Q: What does r2SCAN+rVV10 give for the (100) surface of Sc2GeTe4 (C2/m)?
A: The surface energy is 0.24 J/m2.

Q: What does r²SCAN give for CaO₆Y₄ (Cmcm, No. 63)?
A: The formation energy is -3.36 eV/atom.

Task: estimate the HSE result for CdMg₂S₃ (Cmc2₁, No. 36).
Answer: volume 23.6 Å³/atom

Q: What does r2SCAN with independent particles and HSE06's gap, where absorption reaches 1 per μm give for CsPSr (P4/nmm, No. 129) (gap: HSE06, wavelength: 589, thickness: 500) (remark: by direct transitions alone, 0.25 eV above the indirect gap)?
A: The photon energy at which absorption reaches 1 per μm is 2.13 eV.

Task: estimate the r²SCAN result for the (11-20) facet of GaNb₂Ni₃ (P6₃/mmc, No. 194) (remark: on (11−20), next to Nb and Ni).
Answer: energy of H2S's fragments side by side in r2SCAN -2.67 eV

Task: estimate the GGA-PBEsol result for SbAs3Te6 (Cm).
Answer: shear modulus 21 GPa and Young's modulus 50 GPa

Task: estimate the r2SCANh result for BeO₃₂Te₈Zn₇ (C2, No. 5).
Answer: net magnetic moment 0.00 μB/atom

Q: What does the study of a defect in HSE06 (with r2SCAN+rVV10's lattice and size correction) give for Cl on S's site in P4O3S6 (P21/m)?
A: The defect's acceptor level by HSE06, above the valence-band top is 2.60 eV, the defect's deepest level by HSE06, from the nearer band edge is 1.59 eV and the dopant donor level below the conduction-band bottom, by HSE06 is 2.66 eV.

Q: What does r²SCAN give for Au₂Sc (I4/mmm, No. 139)?
A: The bulk modulus is 132 GPa.

Q: What does r²SCAN give for CsErO₃Zn (Cmcm, No. 63)?
A: The density is 6.45 g/cm³ and the energy above competing phases is 24 meV/atom.

Q: What does the study of a defect (r2SCAN, against HSE06's band edges, with one trapped carrier's self-interaction removed) give for In_Si in forsterite (Mg₂O₄Si) (Pnma, No. 62)?
A: The defect's formation energy in mid-gap, under the growth that favours it is 1.95 eV.

Q: What does r²SCAN give for C₃Ti₂V₂ (R-3m, No. 166)?
A: The density is 5.29 g/cm³, the energy above competing phases is 16 meV/atom, the cohesive energy is 6.74 eV/atom and the states at Fermi level is 0.27 per eV per atom.

Task: estimate the r²SCAN result for a neutral Ga vacancy in Cr2GaC (P63/mmc) (Ga-rich).
Answer: formation energy 2.05 eV

Task: estimate the r²SCAN result for the (3 3 1) facet of MgNi₄Y (F-43m, No. 216).
Answer: surface energy 1.87 J/m2

Task: estimate the r²SCAN result for Sr2NiMoO6 (I4/m).
Answer: bulk modulus 154 GPa

Q: What does the study of adsorption in HSE06 (starting from r2SCAN's structures) give for the (1 3 1) facet of CaO₆Sr₅ (C2/m, No. 12)?
A: The adsorption energy of F by HSE06 is 0.75 eV.

Task: estimate the r2SCAN+rVV10 result for the (1 0 0) facet of N₂SiSr (P2₁/c, No. 14).
Answer: surface energy 0.84 J/m2

Task: estimate the r²SCAN result for Al₂GdGe₂ (P-3m1, No. 164).
Answer: volume 21.0 Å³/atom

Q: What does r²SCAN give for Ag₄InMg (C2/m, No. 12)?
A: The adsorption energy of H2O by r2SCAN is -0.67 eV, the adsorption energy of NH3 by r2SCAN is -0.89 eV and the adsorption energy of H2O less that of NH3 by r2SCAN is 0.226 eV.

Task: estimate the r²SCAN result for ordered Sn₀.₁₂₅Si₀.₈₇₅V₂O₇ (R-3, No. 148).
Answer: volume 13.7 Å³/atom

Q: What does r2SCAN+rVV10 give for La₃PtSn (Pnma, No. 62) (remark: the magnetic order is undecided)?
A: The net magnetic moment is 0.16 μB/atom.

Task: estimate the r2SCAN+rVV10 result for Cu₂MgSSiTe₃ (Cm, No. 8).
Answer: volume 24.9 Å³/atom

Q: What does r²SCAN give for Lu₂O₆W (P2/c, No. 13)?
A: The depth of the self-trapped electron's level is 1.52 eV and the electron self-trapping energy is 0.64 eV.

Task: estimate the the study of doping limits (r2SCAN+rVV10, against HSE06's band edges) result for BiKP₂S₆ (P2₁, No. 4).
Answer: n-type doping limit below the conduction-band bottom 0.92 eV